[GGA-PBEsol] CdZn2SSe2 [I-4m2]: lowest optical phonon at the zone centre (negative if imaginary) = 46.50 cm⁻¹
[GGA-PBEsol] hexagonal WRu3 [No. 194]: lowest optical phonon at the zone centre (negative if imaginary) = 102.7 cm⁻¹
[vdW-DF2] trigonal GaAl3N2P2 [No. 156], +4.5% biaxial strain in the (0001) plane, other dimensions held: lowest optical phonon at the zone centre (negative if imaginary) = 91.01 cm⁻¹
[PET-MAD-S 1.6 (machine-learned potential)] tetragonal Ti4RuPd [No. 123], -3% biaxial strain in the (001) plane, other dimensions held: lowest optical phonon at the zone centre (negative if imaginary) = 107.5 cm⁻¹
[r²SCAN] Sc2ZnAl3 [R-3m], +0.75% biaxial strain in the (0001) plane: lowest optical phonon at the zone centre (negative if imaginary) = 122.2 cm⁻¹
[BEEF-vdW] tetragonal PtS [No. 131], +0.75% shear strain between [110] and [001]: lowest optical phonon at the zone centre (negative if imaginary) = 100.6 cm⁻¹
[GFN1-xTB (tight binding)] laitakarite (Bi4Se2S), at 3 GPa: lowest optical phonon at the zone centre (negative if imaginary) = 37.32 cm⁻¹
[GGA-PBEsol] tetragonal Sc3PTe2 [No. 139]: lowest optical phonon at the zone centre (negative if imaginary) = 56.20 cm⁻¹